Computed values

Compound; Symmetry; Case; Theory; Remark; Result; lab value
HfSi (hafnium monosilicide); Cmmm; -; PET-OMat-S (machine-learned potential); -; E_form -0.5 eV per atom; HfSi (Pnma): formation enthalpy -34 kcal/mol (298 K, listed as formation energy)
Al₃Ni₅; P3m1; FM; PBEsol; -; calculated band gap 0.0 eV; -
BrH₄K₅; R-3m; -; PBEsol; -; "strong optical absorption onset E_onset at 10 μm⁻¹ 3.511 eV; R(589 nm) 8.345 %; refractive index at 589 nm 1.812; imaginary part of the refractive index at 589 nm 0.000; refractive index at 193 nm 1.522; imaginary part of the refractive index at 193 nm 0.598"; -
NaO₆SbSc₂; R3; fixed NaSc₂BiO₆ cell; r²SCAN; doubtful; harmonic average of the effective mass of holes over crystal directions 7.340 m0; -
C₄S₆; P2₁/c; -; r²SCAN+D3(BJ); -; calculated band gap 1.8 eV; -
LaZrCo2Ge2; P-3m1; -; MACE-MPA-0 (machine-learned potential); -; bulk modulus 105 GPa; -
Cl₂I₂K₂Mg; I4/mmm; at a pressure of 0.5 GPa; HSE06; -; calculated band gap 4.8 eV; -
Co₂Sn₃; P-4c2; -; SCAN; doubtful: it includes the strain energy of another functional's geometry; E_form 0.1 eV per atom; -